Simulation summary

- CaO6PbTi2 (Amm2), neutral vacant titanium site (VTi), 30-atom cell, from the pure elements: DFT-PBEsol defect formation energy 12.75 eV
- (110) In5TiZr4 surface (P4/mmm), 6.5 Å film: DFT-PBEsol work function 3.97 eV